DFT results

HSE03 predicts that a neutral Cr vacancy in CeCr2CSi2 (P4/mmm) (24-atom cell) has a N(E) within ~0.4 eV of E_F of 0.505 states/eV per atom.